Computed values

r2SCAN run on MoCu3 (space group Fm-3m) finished: mass per unit volume = 9.46 g/cm³, energy above the lowest-energy combination of other phases = 364 meV/atom, cohesive energy (E_coh) = 3.96 eV/atom, density of states at the Fermi energy = 0.72 per eV per atom
r2SCAN run on Mn3Nb5 (space group Im-3m) (remark: the magnetic order is undecided) finished: net magnetic moment μ = 0.08 μ_B/atom
r2SCAN run on Ti2Zn3Si (space group Pbam) finished: net magnetic moment μ = 0.00 μ_B/atom
r²SCAN+rVV10 run on Sn4AlRu3 (space group P-4n2), spin-restricted finished: mass per unit volume = 9.34 g/cm³, cohesive energy (E_coh) = 4.93 eV/atom, density of states at the Fermi energy = 0.602 per eV per atom
r2SCAN run on Ir2Fe (space group P-3m1) finished: mass per unit volume = 17.87 g/cm³, energy above the lowest-energy combination of other phases = 95 meV/atom, cohesive energy (E_coh) = 6.35 eV/atom, density of states at the Fermi energy = 1.10 per eV per atom
r2SCAN run on TaAs (space group P-6m2) finished: net magnetic moment μ = 0.00 μ_B/atom
r²SCANh run on Li27Mg6Mn5N22 (space group P1) finished: formation energy = -0.62 eV/atom
r2SCAN run on Ti5GeSb2 (space group I4/mcm) finished: mass per unit volume = 6.57 g/cm³, energy above the lowest-energy combination of other phases = -23 meV/atom, cohesive energy (E_coh) = 4.71 eV/atom, density of states at the Fermi energy = 0.80 per eV per atom